KMn2H5 (Cmmm); HSE06; calculated bandgap energy 0.34 eV
ScAgC (scandium silver carbide) (P4/mmm, #123); r2SCAN; V/N 14.7 Å3/atom
BaAg2Te2O8 (C2); r2SCAN; net magnetization 0.00 μ_B/atom
Ca3As2 (R-3c); diffusion Monte Carlo on cohesion (with LDA's fixed nodes); E_coh (DMC) 3.49 eV per atom
Ba2BiSbO6 (Fm-3m); r2SCAN; ΔH_f -2.23 eV per atom
Te2S (P21); r2SCAN+rVV10; calculated smallest direct band-gap energy E_g,dir 0.64 eV
CaCdVO3Te (P1, #1); r2SCAN (remark: the magnetic order is undecided); maximum on-site magnetic moment 0.74 Bohr magnetons; net magnetization 0.08 T; energy change from FM to the most stable non-FM ordering 0.0 meV per magnetic atom
SrNiN (strontium nickel nitride) (P42/mmc, #131), double counting: fixed, bands: r2scan, kelvin: 600; r2SCAN+DMFT at 600 K with a fixed double counting; share of the density of states projected onto magnetic ions at the poorer gap edge in dynamical mean-field theory (0 if there is no gap or a wide band sets it) 0.00 %
RbPbCl3 (R3m); r2SCAN+rVV10; V/N 49.1 Å3/atom
Mn2Co3Ge (R-3m), (01-15) surface; r2SCAN; work function φ 4.48 eV
Pd3Ge (palladium germanide) (I4/mmm, #139); r2SCAN; V/N 14.7 Å3/atom
KSrTiRuO6 (Pmmm); r2SCAN; V/N 11.9 Å3/atom
Cu2FeF6 (copper iron fluoride) (P21/c, #14); HSE06; calculated bandgap energy 1.91 eV
Pt3P2 (platinum phosphide) (Cmcm, #63), spin-restricted; r2SCAN; ΔH_f -0.43 eV per atom
Zr8C4N3 (C2/m); the RPA on formation and cohesion (on r2SCAN's orbitals); E_coh (RPA) 7.36 eV per atom
hausmannite (Mn3O4); r2SCAN+U, by a search for non-collinear orders; total magnetic moment allowing for noncollinear order 0.00 μB per formula unit
Mn5GeB2 (I4/mcm); r2SCAN; ΔH_f -0.26 eV per atom
FeO (iron oxide) (P42/mmc, #131); r2SCANh; calculated bandgap energy 0.83 eV
TaNbOs6 (P-6m2); r2SCAN; bulk elastic modulus 352 GPa
Mg2CoO4 (Fd-3m); r2SCAN+U; ΔH_f -2.06 eV per atom
Ac2O3 (actinium oxide) (P-3m1, #164); r2SCAN; mass density 9.09 g/cm^3; E_coh per atom 6.71 eV per atom; vs expt.: density 9.19 g/cm³ (printed as specific gravity)
Bi2Se (bismuth selenide) (P-3m1, #164); r2SCAN+rVV10; V/N 31.7 Å3/atom
KTiTe2 (potassium titanium telluride) (P2/c, #13); r2SCAN; ΔH_f -1.04 eV per atom
Sr2Cu(PO4)2 (C2/m); r2SCAN+U; shear modulus 31 GPa; Young's modulus 82 GPa
Li2Pd2H (lithium palladium hydride) (Cmce, #64), (001) face; PBEsol; γ_surf 1.17 J m⁻²
GdNbSiN4 (Pnma, #62); r2SCAN; mass density 5.89 g/cm^3; ΔE vs. competing phases 151 meV per atom; E_coh per atom 6.18 eV per atom
Mn-Hg compound Mn3Hg (P-4m2, #115), double counting: fixed, kelvin: 600; PBEsol+DMFT at 600 K with a fixed double counting, paramagnetic; PM-state E_gap (DMFT) 0.0 eV; largest long-lived local moment of the paramagnet along a single axis from dynamical mean-field theory 3.70 Bohr magnetons; largest instantaneous local magnetic moment along one axis from DMFT 3.78 Bohr magnetons
BiTaCl8 (bismuth tantalum chloride) (C2/c, #15), (021) face; r2SCAN+rVV10 (remark: perhaps lowered by a distortion); γ_surf 0.13 J m⁻²
V2AsO6 (Pc, #7); r2SCAN+U; mass density 5.19 g/cm^3; ΔE vs. competing phases -10 meV per atom
OsN2 (R-3); HSE06; calculated bandgap energy 0.00 eV
AgAs3 (silver arsenide) (I-42d, #122); HSE06 with spin-orbit coupling; HSE06 separation of the Weyl nodes closest to the Fermi level 0.00 Å⁻¹; common logarithm of the number of conduction electrons per cubic centimetre at 300 K at the HSE06 level 17.9
AgHf2O3(BO3) (P21/c, #14); r2SCAN; mass density 8.38 g/cm^3; ΔE vs. competing phases 47 meV per atom; E_coh per atom 6.79 eV per atom